First-principles data

formula  space group  method  free-carrier plasma frequency [eV]  rms electron group velocity at E$_F$ [×10⁵ m/s]  ρ$_0$ × λ [×10⁻¹⁶ Ω m²]  lowest plasma frequency ω$_p$ [eV]  largest principal value of ω$_p$ [eV]  resistivity–mean free path product along the best axis [×10⁻¹⁶ Ω m²]
rhombohedral Sc$_2$Fe$_3$Ga  R$\bar{3}$m, no. 166  r2SCAN  2.24  2.12  21.8  2.00  2.66  16.9
monoclinic MgIn$_4$Ga  C2/m, no. 12  r2SCAN  8.41  12.7  9.35  8.11  8.88  8.60